C4H5N3O2 [P1] | PBEsol+D3(BJ) | hole effective mass m_h* harmonically averaged over directions 1.615 m_0
Zn3Mg2Se3Te2 [R3m] | DFT-PBEsol | hole effective mass m_h* harmonically averaged over directions 0.300 m_0
double perovskite TaLa2LiO6, at 3 GPa | DFT-PBEsol (remark: doubtful) | hole effective mass m_h* harmonically averaged over directions 1.402 m_0
InHgTeI [P3m1], ε_biax = +1.6% in the (0001) plane, all other strains zero | r2SCAN+D3(BJ) | hole effective mass m_h* harmonically averaged over directions 0.349 m_0 | strain energy 3.181 meV per atom | mean in-plane stress σ_∥ (positive = tensile) 0.841 GPa
PbCaLi2Cl6 [R3], uniaxial [0001] strain of +1.5% | DFT (r2SCAN) (remark: doubtful) | hole effective mass m_h* harmonically averaged over directions 2.650 m_0
SnHf2GeO8 [Cmmm] | DFT-PBEsol | hole effective mass m_h* harmonically averaged over directions 1.721 m_0 | polycrystalline shear modulus in the Voigt-Reuss-Hill approximation 106.1 GPa | E_Hill 273.6 GPa | isotropic Poisson ratio (VRH) 0.290 | speed of sound (longitudinal, polycrystalline) 6.660 km/s
ZnYPSe [R-3m] | DFT (LDA) | hole effective mass m_h* harmonically averaged over directions 0.695 m_0
C4H6N2S2Sn [Pmmn], at 1 GPa | r2SCAN+rVV10+SOC (remark: doubtful) | hole effective mass m_h* harmonically averaged over directions 3.482 m_0
Ga2SeTe2 [Imm2] | TASK | hole effective mass m_h* harmonically averaged over directions 0.745 m_0
BiNb2TaO10 [Cm], at 8 GPa | MS2 | hole effective mass m_h* harmonically averaged over directions 1.892 m_0
Mn5MgTe6 [P3m1] | DFT-PBEsol (remark: doubtful: the gap is so narrow that the bands may be inverted) | hole effective mass m_h* harmonically averaged over directions 0.336 m_0
Rb5RhSO2 [P4/mmm] | DFT-PBEsol (remark: doubtful) | hole effective mass m_h* harmonically averaged over directions 3.208 m_0
Zr2CaBaO6 [Amm2] | mBJ (remark: doubtful) | hole effective mass m_h* harmonically averaged over directions 2.117 m_0
FeAcLiH6 [P3m1] | DFT-PBEsol (remark: doubtful) | hole effective mass m_h* harmonically averaged over directions 6.065 m_0
Ta3Pb4NaO12 [Im-3m] | DFT (LDA) (remark: doubtful) | hole effective mass m_h* harmonically averaged over directions 0.588 m_0
HfCd4SiO8 [P2/m] | mBJ | hole effective mass m_h* harmonically averaged over directions 2.977 m_0
Cl [Cmce], at 6 GPa | r2SCAN+D3(BJ) (remark: doubtful) | hole effective mass m_h* harmonically averaged over directions 2.611 m_0
Al8GaInAs4P6 [Pm], ε_biax = +1.5% in the (001) plane, all other strains zero | DFT (r2SCAN) | hole effective mass m_h* harmonically averaged over directions 0.295 m_0 | strain energy 6.077 meV per atom | mean in-plane stress σ_∥ (positive = tensile) 2.899 GPa
Ba2PbS3 [P-3m1] | WC (remark: doubtful) | hole effective mass m_h* harmonically averaged over directions 0.453 m_0
In2NaBr3 [Immm] | DFT (LDA) | hole effective mass m_h* harmonically averaged over directions 0.492 m_0
Zn3Mg3S2Se4 [P3m1], at 2 GPa | DFT-PBEsol | hole effective mass m_h* harmonically averaged over directions 0.399 m_0
YScTl2Se4 [P2/m] | DFT (r2SCAN) | hole effective mass m_h* harmonically averaged over directions 0.267 m_0 | polycrystalline shear modulus in the Voigt-Reuss-Hill approximation 26.61 GPa | E_Hill 66.80 GPa | isotropic Poisson ratio (VRH) 0.255 | speed of sound (longitudinal, polycrystalline) 3.546 km/s
ScIn2B2N5 [R3m], at the lattice parameters of In2GaB2N5 | DFT (r2SCAN) (remark: doubtful) | hole effective mass m_h* harmonically averaged over directions 0.649 m_0
In5Br4I [C2/m], +2.4% shear strain between [001] and [010] | DFT (r2SCAN) (remark: doubtful) | hole effective mass m_h* harmonically averaged over directions 0.304 m_0